Simulation summary

* O-site vacancy in a low-density amorphous InGaZnO4 model (5.24 g/cm³), 168-atom model no. 6, EF = E_CBM, chemical potential from ½O2: HISS (remark: a learned potential made the glass; not checked against measurements) defect formation energy at the lowest-energy site, q = 0 2.64 eV